DFT results

formula  symmetry  system  functional  result
CaAu2Zn5  Immm  -  HSE06  density of states within about 0.2 eV of the Fermi energy 0.330 states/eV per atom
Ba2LaRh  P4/nmm  (101) surface, 12.0 Å film  HSE12s  workfunction 2.39 eV